- ordered WS1.75Se0.25 in P3m1, neutral sulfur self-interstitial, 48-atom cell, from the pure elements: r2SCAN+rVV10 (remark: doubtful: it includes the strain energy of another functional's geometry) defect formation energy 2.33 eV
- B20 RuSi, neutral ruthenium vacancy, 32-atom cell, Si-rich: DFT-PBE (remark: doubtful: it includes the strain energy of another functional's geometry) defect formation energy 0.06 eV
- In2GaTe2Se in P3m1, neutral indium vacancy (next to 6 Te), 24-atom cell, from the pure elements: DFT-PBEsol defect formation energy 0.41 eV
- beta-SrSi2, neutral silicon vacancy, 30-atom cell, Sr-rich: r2SCAN+rVV10 (remark: doubtful: it includes the strain energy of another functional's geometry) defect formation energy 0.00 eV